BaCrO₃ (#127) by r²SCAN => crystallographic density Dx 6.54 g/cc, E_hull (compound itself excluded from the hull) 114 meV atom⁻¹, crystal binding energy relative to isolated atoms 5.39 eV per atom
BaPtTe₃Zn (#10) by r²SCAN => crystallographic density Dx 7.15 g/cc, E_hull (compound itself excluded from the hull) 91 meV atom⁻¹, crystal binding energy relative to isolated atoms 3.62 eV per atom
Au₄BaBiCs₃Sr (#160) by r²SCAN+rVV10 => crystallographic density Dx 7.77 g/cc, E_hull (compound itself excluded from the hull) 114 meV atom⁻¹, crystal binding energy relative to isolated atoms 2.99 eV per atom, electronic density of states at the Fermi level N(EF) 0.00 per eV per atom
As₄Ru (#14), NM calculation by r²SCAN+rVV10 => crystallographic density Dx 7.12 g/cc, crystal binding energy relative to isolated atoms 4.01 eV per atom
Cr₃Cu₂Li₃Mg₂O₁₀ (#12) by r²SCAN+U => crystallographic density Dx 4.70 g/cc, E_hull (compound itself excluded from the hull) 49 meV atom⁻¹
O₆SiV₂ (#15) by r²SCAN+U => crystallographic density Dx 2.77 g/cc, E_hull (compound itself excluded from the hull) 164 meV atom⁻¹
Ni2Bi (Pmma) by r²SCAN+rVV10 => crystallographic density Dx 9.37 g/cc, E_hull (compound itself excluded from the hull) 41 meV atom⁻¹, crystal binding energy relative to isolated atoms 4.08 eV per atom, electronic density of states at the Fermi level N(EF) 0.82 per eV per atom
Sc2W (I4/mmm) by r²SCAN => crystallographic density Dx 7.15 g/cc, E_hull (compound itself excluded from the hull) 363 meV atom⁻¹, crystal binding energy relative to isolated atoms 4.98 eV per atom, electronic density of states at the Fermi level N(EF) 1.41 per eV per atom
Au₂O₅PtZr (#2) by r²SCAN => crystallographic density Dx 10.64 g/cc, E_hull (compound itself excluded from the hull) 138 meV atom⁻¹, crystal binding energy relative to isolated atoms 4.95 eV per atom
RhSb2 (Pnnm) by r²SCAN+rVV10 => crystallographic density Dx 8.73 g/cc, crystal binding energy relative to isolated atoms 4.29 eV per atom, electronic density of states at the Fermi level N(EF) 0.221 per eV per atom; vs lab value: RhSb2 (arsenopyrite, P21/c): density 8.89 g/cm³ (298 K)
ordered ZnTe₀.₅S₀.₅ (#8) by r²SCAN => crystallographic density Dx 5.08 g/cc, E_hull (compound itself excluded from the hull) 50 meV atom⁻¹, crystal binding energy relative to isolated atoms 2.77 eV per atom
AsMg₆ (#25) by r²SCAN => crystallographic density Dx 2.28 g/cc, E_hull (compound itself excluded from the hull) 54 meV atom⁻¹, crystal binding energy relative to isolated atoms 2.11 eV per atom, electronic density of states at the Fermi level N(EF) 0.31 per eV per atom
Li2GaMoO4 (P2/c) by r²SCAN+U => crystallographic density Dx 5.39 g/cc, E_hull (compound itself excluded from the hull) 29 meV atom⁻¹
BaTi2PdAs4 (P-1) by r²SCAN => crystallographic density Dx 6.23 g/cc, E_hull (compound itself excluded from the hull) 46 meV atom⁻¹, electronic density of states at the Fermi level N(EF) 0.43 per eV per atom
Al₂O₅Sn₂ (#2) by r²SCAN+rVV10 => crystallographic density Dx 5.01 g/cc, E_hull (compound itself excluded from the hull) 81 meV atom⁻¹, crystal binding energy relative to isolated atoms 5.63 eV per atom
Co₆La₁₂Sn (#204) by r²SCAN => crystallographic density Dx 6.70 g/cc, E_hull (compound itself excluded from the hull) 59 meV atom⁻¹, crystal binding energy relative to isolated atoms 4.26 eV per atom, electronic density of states at the Fermi level N(EF) 0.63 per eV per atom
CN₃Ti₆ (#11) by r²SCAN => crystallographic density Dx 5.09 g/cc, E_hull (compound itself excluded from the hull) 108 meV atom⁻¹, crystal binding energy relative to isolated atoms 6.40 eV per atom, electronic density of states at the Fermi level N(EF) 0.40 per eV per atom
MoS₆V₂ (#194), NM calculation by r²SCAN+rVV10 => crystallographic density Dx 4.11 g/cc, crystal binding energy relative to isolated atoms 4.82 eV per atom, electronic density of states at the Fermi level N(EF) 0.731 per eV per atom
AlAs₃Zn₃ (#129) by r²SCAN+rVV10 => crystallographic density Dx 5.16 g/cc, E_hull (compound itself excluded from the hull) 158 meV atom⁻¹, crystal binding energy relative to isolated atoms 2.73 eV per atom, electronic density of states at the Fermi level N(EF) 0.02 per eV per atom
As₂Sn₃ (#166), NM calculation by r²SCAN+rVV10 => crystallographic density Dx 6.49 g/cc, crystal binding energy relative to isolated atoms 3.32 eV per atom, electronic density of states at the Fermi level N(EF) 0.287 per eV per atom
In₂O₅Sn₂ (#13) by r²SCAN+rVV10 => crystallographic density Dx 6.18 g/cc, E_hull (compound itself excluded from the hull) 69 meV atom⁻¹, crystal binding energy relative to isolated atoms 4.58 eV per atom
O₂RbY (#166) by r²SCAN => crystallographic density Dx 5.02 g/cc, E_hull (compound itself excluded from the hull) -115 meV atom⁻¹, crystal binding energy relative to isolated atoms 5.59 eV per atom
Ni2BeAlAs (P3m1) by r²SCAN => crystallographic density Dx 6.18 g/cc, E_hull (compound itself excluded from the hull) 118 meV atom⁻¹, crystal binding energy relative to isolated atoms 4.30 eV per atom, electronic density of states at the Fermi level N(EF) 0.26 per eV per atom
La₄NiSb₅ (#129), NM calculation by r²SCAN+rVV10 => crystallographic density Dx 6.61 g/cc, crystal binding energy relative to isolated atoms 4.80 eV per atom, electronic density of states at the Fermi level N(EF) 0.21 per eV per atom
Mg₃Na₂Pb₂ (#12) by r²SCAN => crystallographic density Dx 4.70 g/cc, E_hull (compound itself excluded from the hull) 38 meV atom⁻¹, crystal binding energy relative to isolated atoms 2.04 eV per atom, electronic density of states at the Fermi level N(EF) 0.19 per eV per atom
Al₂BaCsO₄₆Si₁₄V₈Y (#1) by r²SCAN+U+rVV10 => crystallographic density Dx 2.46 g/cc, E_hull (compound itself excluded from the hull) 90 meV atom⁻¹
FeNiSi (#194) by r²SCAN => crystallographic density Dx 7.07 g/cc, crystal binding energy relative to isolated atoms 5.01 eV per atom, electronic density of states at the Fermi level N(EF) 0.491 per eV per atom
Pd3Ge (I4/mcm) by r²SCAN => crystallographic density Dx 10.93 g/cc, E_hull (compound itself excluded from the hull) 21 meV atom⁻¹, crystal binding energy relative to isolated atoms 4.46 eV per atom, electronic density of states at the Fermi level N(EF) 0.15 per eV per atom
CrO₆Pt₂Ti (#12) by r²SCAN+U => crystallographic density Dx 9.02 g/cc, E_hull (compound itself excluded from the hull) 38 meV atom⁻¹, electronic density of states at the Fermi level N(EF) 0.12 per eV per atom
lithium niobate-type magnesium metatitanate by r²SCAN => crystallographic density Dx 3.92 g/cc, E_hull (compound itself excluded from the hull) 21 meV atom⁻¹, crystal binding energy relative to isolated atoms 6.20 eV per atom; vs lab value: MgTiO3 (R-3): density 4 g/cm³
NiPd₂ (#62) by r²SCAN => crystallographic density Dx 10.90 g/cc, crystal binding energy relative to isolated atoms 4.28 eV per atom, electronic density of states at the Fermi level N(EF) 0.71 per eV per atom
Sb₄Sr₅V (#2) by r²SCAN => crystallographic density Dx 4.53 g/cc, E_hull (compound itself excluded from the hull) 67 meV atom⁻¹, crystal binding energy relative to isolated atoms 3.44 eV per atom, electronic density of states at the Fermi level N(EF) 0.09 per eV per atom